Computed values

When a-In–Ga–Zn–O with cation ratio In:Ga:Zn = 5:1:3 (no defects introduced) is calculated with HSE06 ΔSCF on r2SCAN geometries (remark: such values missed their lab check; a learned potential made the glass), the change in the average O 1s minus Ga 2p core-level binding-energy separation with respect to crystalline β-Ga$_2$O$_3$, mean over 6 quenched samples is -0.39 eV, the change in the average O 1s minus Ga 2p core-level binding-energy separation with respect to crystalline β-Ga$_2$O$_3$, lowest value among 6 quenched samples is -0.62 eV, the shift of the mean BE(O 1s) − BE(Ga 2p) versus crystalline β-Ga$_2$O$_3$, maximum over 6 quenched samples is -0.25 eV, the between-sample variability (1 s.d.) of the shift in the mean O 1s binding energy referenced to Ga 2p, for 6 quenched samples is 0.13 eV, the shift in mean E$_B$(O 1s) − E$_B$(In 3d) with respect to crystalline In$_2$O$_3$, mean over 6 quenched samples is -0.02 eV and the lowest shift among 6 quenched samples in the mean O 1s minus In 3d binding-energy difference, referenced to crystalline In$_2$O$_3$ is -0.09 eV.